DFT results

When cubic TiV2Mn [Fm-3m, No. 225] is calculated with DFT-HSE06, the theoretical band gap is 0.00 eV.
When Pb4SSe2Te [P4/mmm] is calculated with DFT-PBEsol, the elastic constant C44 is 15.43 GPa, the Poisson's ratio (Hill average) is 0.270, the longitudinal speed of sound in a polycrystal is 3.301 km/s, the transverse speed of sound in a polycrystal is 1.853 km/s and the elastic Debye temperature is 199.7 K.
When MoCo3NiSi7 [Pmm2] is calculated with optPBE-vdW, the volume is 13.5 Å³ per atom.
When ilmenite cadmium metastannate is calculated with GW (G0W0 from r²SCAN), the theoretical band gap is 2.70 eV. Measurements on it find a band gap of 3.07 eV (ilmenite).
When a freestanding sheet of vanadium triiodide is calculated with DFT-r2SCAN (remark: doubtful), the work function is 5.69 eV.
We ran DFT (LDA) on orthorhombic Na2Ga2SeTe3 [Fmm2, No. 42] (same cell size and shape as In2Ga2SeTe3) and found that its theoretical smallest direct gap is 0.522 eV.
When orthorhombic Nb2MoO8 [Cmm2, No. 35] (at 5 GPa) is calculated with MS-PBEl, the electron effective mass is 1.41 electron masses.
When rhombohedral KAl2TaO6 [R-3, No. 148] is calculated with DFT-HSE06 (remark: doubtful), the hole mass (harmonic mean over directions) is 2.165 m_e.